Calculated properties

## Ra$_{2}$MgCl$_{6}$ in P2$_{1}$/c, temp. 300 K
r2SCAN+rVV10 results
lattice thermal conductivity along the a axis within a single 100 nm grain: 0.48 W/m-K
lattice thermal conductivity along the b axis within a single 100 nm grain: 0.46 W/m-K
intragrain lattice thermal conductivity along c for a grain size of 100 nm: 0.47 W/m-K

## sodium zinc orthosilicate in Pc, temp. 600 K
r2SCAN meta-GGA results
lattice thermal conductivity along the a axis within a single 100 nm grain: 2.2 W/m-K
lattice thermal conductivity along the b axis within a single 100 nm grain: 1.7 W/m-K
intragrain lattice thermal conductivity along c for a grain size of 100 nm: 2.4 W/m-K

## Bi3ScS6 in P21/m, at 300 K
r2SCAN+rVV10 results
lattice thermal conductivity along the a axis within a single 100 nm grain: 0.49 W/m-K
lattice thermal conductivity along the b axis within a single 100 nm grain: 1.2 W/m-K
intragrain lattice thermal conductivity along c for a grain size of 100 nm: 0.63 W/m-K

## cerium oxychloride in P4/nmm, temp. 300 K
r2SCAN+U results
lattice thermal conductivity along the a axis within a single 100 nm grain: 5.3 W/m-K
lattice thermal conductivity along the b axis within a single 100 nm grain: 5.3 W/m-K
intragrain lattice thermal conductivity along c for a grain size of 100 nm: 1.5 W/m-K

## SrAu$_{2}$P$_{4}$ in Fddd, temp. 300 K
r2SCAN meta-GGA results
lattice thermal conductivity along the a axis within a single 100 nm grain: 2.9 W/m-K
lattice thermal conductivity along the b axis within a single 100 nm grain: 3.1 W/m-K
intragrain lattice thermal conductivity along c for a grain size of 100 nm: 0.50 W/m-K

## TaVO$_{5}$ in P4/n, temp. 600 K
r2SCAN meta-GGA results
lattice thermal conductivity along the a axis within a single 100 nm grain: 2.6 W/m-K
lattice thermal conductivity along the b axis within a single 100 nm grain: 2.6 W/m-K
intragrain lattice thermal conductivity along c for a grain size of 100 nm: 2.2 W/m-K

## Sc$_{3}$InS$_{6}$ in R3, temp. 300 K
r2SCAN meta-GGA results
lattice thermal conductivity along the a axis within a single 100 nm grain: 1.8 W/m-K
lattice thermal conductivity along the b axis within a single 100 nm grain: 1.8 W/m-K
intragrain lattice thermal conductivity along c for a grain size of 100 nm: 2.0 W/m-K

## Fe$_{3}$TeO$_{8}$ in P2, temp. 600 K
r2SCAN+U results
lattice thermal conductivity along the a axis within a single 100 nm grain: 4.1 W/m-K
lattice thermal conductivity along the b axis within a single 100 nm grain: 3.4 W/m-K
intragrain lattice thermal conductivity along c for a grain size of 100 nm: 5.0 W/m-K

## CuMg$_{14}$AlO$_{16}$ in Pmmm, temp. 600 K
r2SCAN meta-GGA results
lattice thermal conductivity along the a axis within a single 100 nm grain: 5.1 W/m-K
lattice thermal conductivity along the b axis within a single 100 nm grain: 4.3 W/m-K
intragrain lattice thermal conductivity along c for a grain size of 100 nm: 4.1 W/m-K

## O3-type NaCrS2 in R-3m, at 600 K
r2SCAN meta-GGA results
lattice thermal conductivity along the a axis within a single 100 nm grain: 4.8 W/m-K
lattice thermal conductivity along the b axis within a single 100 nm grain: 4.8 W/m-K
intragrain lattice thermal conductivity along c for a grain size of 100 nm: 1.5 W/m-K

## lead sulfide in Pnma, temp. 300 K
r2SCAN+rVV10 results
lattice thermal conductivity along the a axis within a single 100 nm grain: 0.70 W/m-K
lattice thermal conductivity along the b axis within a single 100 nm grain: 2.0 W/m-K
intragrain lattice thermal conductivity along c for a grain size of 100 nm: 1.9 W/m-K

## cadmium chloride in R$\bar{3}$m, temp. 300 K
r2SCAN+rVV10 results
lattice thermal conductivity along the a axis within a single 100 nm grain: 2.8 W/m-K
lattice thermal conductivity along the b axis within a single 100 nm grain: 2.8 W/m-K
intragrain lattice thermal conductivity along c for a grain size of 100 nm: 0.58 W/m-K

## Rb$_{2}$Pd$_{3}$S$_{4}$ in Fddd, temp. 300 K
r2SCAN meta-GGA results
lattice thermal conductivity along the a axis within a single 100 nm grain: 2.5 W/m-K
lattice thermal conductivity along the b axis within a single 100 nm grain: 2.5 W/m-K
intragrain lattice thermal conductivity along c for a grain size of 100 nm: 0.25 W/m-K

## La$_{3}$BeSbS$_{7}$ in P6$_{3}$, temp. 600 K
r2SCAN meta-GGA results
lattice thermal conductivity along the a axis within a single 100 nm grain: 0.60 W/m-K
lattice thermal conductivity along the b axis within a single 100 nm grain: 0.60 W/m-K
intragrain lattice thermal conductivity along c for a grain size of 100 nm: 0.73 W/m-K

## Ba$_{2}$CaCr$_{2}$O$_{6}$ in I4/mmm, temp. 600 K
r2SCAN+U results
lattice thermal conductivity along the a axis within a single 100 nm grain: 3.2 W/m-K
lattice thermal conductivity along the b axis within a single 100 nm grain: 3.2 W/m-K
intragrain lattice thermal conductivity along c for a grain size of 100 nm: 1.3 W/m-K

## La$_{3}$Y$_{13}$O$_{24}$ in C2, temp. 600 K
r2SCAN meta-GGA results
lattice thermal conductivity along the a axis within a single 100 nm grain: 2.9 W/m-K
lattice thermal conductivity along the b axis within a single 100 nm grain: 2.7 W/m-K
intragrain lattice thermal conductivity along c for a grain size of 100 nm: 2.9 W/m-K

## Mg$_{6}$ZnMnO$_{8}$ in P4/mmm, temp. 600 K
r2SCAN+U results
lattice thermal conductivity along the a axis within a single 100 nm grain: 5.8 W/m-K
lattice thermal conductivity along the b axis within a single 100 nm grain: 5.8 W/m-K
intragrain lattice thermal conductivity along c for a grain size of 100 nm: 5.4 W/m-K

## Ca2ScVO6 in P21/c, at 300 K
r2SCAN meta-GGA results
lattice thermal conductivity along the a axis within a single 100 nm grain: 3.0 W/m-K
lattice thermal conductivity along the b axis within a single 100 nm grain: 2.9 W/m-K
intragrain lattice thermal conductivity along c for a grain size of 100 nm: 3.0 W/m-K

## ZnGaAlS4 in I-4, at 300 K
r2SCAN meta-GGA results
lattice thermal conductivity along the a axis within a single 100 nm grain: 4.8 W/m-K
lattice thermal conductivity along the b axis within a single 100 nm grain: 4.8 W/m-K
intragrain lattice thermal conductivity along c for a grain size of 100 nm: 6.2 W/m-K

## Sc$_{2}$P$_{3}$N$_{7}$ in P$\bar{4}$2$_{1}$m, temp. 600 K
r2SCAN meta-GGA results
lattice thermal conductivity along the a axis within a single 100 nm grain: 4.0 W/m-K
lattice thermal conductivity along the b axis within a single 100 nm grain: 4.0 W/m-K
intragrain lattice thermal conductivity along c for a grain size of 100 nm: 3.2 W/m-K

## La2GaN3 in C2/c, at 600 K
r2SCAN meta-GGA results
lattice thermal conductivity along the a axis within a single 100 nm grain: 1.4 W/m-K
lattice thermal conductivity along the b axis within a single 100 nm grain: 1.4 W/m-K
intragrain lattice thermal conductivity along c for a grain size of 100 nm: 1.6 W/m-K

## Ca$_{2}$TaN$_{3}$ in Cmc2$_{1}$, temp. 600 K
r2SCAN meta-GGA results
lattice thermal conductivity along the a axis within a single 100 nm grain: 3.8 W/m-K
lattice thermal conductivity along the b axis within a single 100 nm grain: 3.9 W/m-K
intragrain lattice thermal conductivity along c for a grain size of 100 nm: 6.3 W/m-K

## manganese chromate in Cmcm, temp. 300 K
r2SCAN+U results
lattice thermal conductivity along the a axis within a single 100 nm grain: 6.0 W/m-K
lattice thermal conductivity along the b axis within a single 100 nm grain: 3.6 W/m-K
intragrain lattice thermal conductivity along c for a grain size of 100 nm: 4.4 W/m-K

## Ge(PO$_{4}$)F in Pnma, temp. 600 K
r2SCAN meta-GGA results
lattice thermal conductivity along the a axis within a single 100 nm grain: 3.6 W/m-K
lattice thermal conductivity along the b axis within a single 100 nm grain: 4.9 W/m-K
intragrain lattice thermal conductivity along c for a grain size of 100 nm: 2.3 W/m-K

## Yb$_{2}$O$_{2}$(CN$_{2}$) in P$\bar{3}$m1, temp. 600 K
r2SCAN meta-GGA results
lattice thermal conductivity along the a axis within a single 100 nm grain: 3.6 W/m-K
lattice thermal conductivity along the b axis within a single 100 nm grain: 3.6 W/m-K
intragrain lattice thermal conductivity along c for a grain size of 100 nm: 2.2 W/m-K

## AgCuZnSiTe$_{4}$ in I$\bar{4}$, temp. 300 K
r2SCAN+rVV10 results
lattice thermal conductivity along the a axis within a single 100 nm grain: 1.8 W/m-K
lattice thermal conductivity along the b axis within a single 100 nm grain: 1.8 W/m-K
intragrain lattice thermal conductivity along c for a grain size of 100 nm: 1.2 W/m-K

## Mg$_{3}$Ta$_{2}$O$_{8}$ in C2/c, temp. 300 K
r2SCAN meta-GGA results
lattice thermal conductivity along the a axis within a single 100 nm grain: 3.9 W/m-K
lattice thermal conductivity along the b axis within a single 100 nm grain: 3.3 W/m-K
intragrain lattice thermal conductivity along c for a grain size of 100 nm: 3.3 W/m-K

## ordered CaSe$_{0.75}$S$_{0.25}$ in P2/c, temp. 300 K
r2SCAN+rVV10 results
lattice thermal conductivity along the a axis within a single 100 nm grain: 5.2 W/m-K
lattice thermal conductivity along the b axis within a single 100 nm grain: 4.9 W/m-K
intragrain lattice thermal conductivity along c for a grain size of 100 nm: 5.4 W/m-K

## ordered Hg$_{0.5}$Zn$_{0.5}$Se in P$\bar{4}$m2, temp. 300 K
r2SCAN+rVV10 results
lattice thermal conductivity along the a axis within a single 100 nm grain: 1.5 W/m-K
lattice thermal conductivity along the b axis within a single 100 nm grain: 1.5 W/m-K
intragrain lattice thermal conductivity along c for a grain size of 100 nm: 0.70 W/m-K

## Mn$_{2}$CrSe$_{3}$S in Cm, temp. 600 K
r2SCAN meta-GGA results
remark: metallic, and in good metals electrons carry most of the heat; the lattice part leaves out scattering by electrons, so may be too high
lattice thermal conductivity along the a axis within a single 100 nm grain: 0.80 W/m-K
lattice thermal conductivity along the b axis within a single 100 nm grain: 1.2 W/m-K
intragrain lattice thermal conductivity along c for a grain size of 100 nm: 0.86 W/m-K

## CoGeRuO$_{6}$ in P$\bar{3}$1c, temp. 300 K
r2SCAN+U results
remark: metallic, and in good metals electrons carry most of the heat; the lattice part leaves out scattering by electrons, so may be too high
lattice thermal conductivity along the a axis within a single 100 nm grain: 6.2 W/m-K
lattice thermal conductivity along the b axis within a single 100 nm grain: 6.2 W/m-K
intragrain lattice thermal conductivity along c for a grain size of 100 nm: 4.5 W/m-K

## delafossite CuCoO$_{2}$, temp. 600 K
r2SCAN+U results
lattice thermal conductivity along the a axis within a single 100 nm grain: 28 W/m-K
lattice thermal conductivity along the b axis within a single 100 nm grain: 28 W/m-K
intragrain lattice thermal conductivity along c for a grain size of 100 nm: 26 W/m-K